Computed values

Formula  Space group  Functional  Remark  Energy of formation [eV/atom]
K2CP2  C2/m  LAK  -  -0.32
Sc2Bi4O9  C2/m  vdW-DF-C09  doubtful: it includes the strain energy of another functional's geometry  -2.08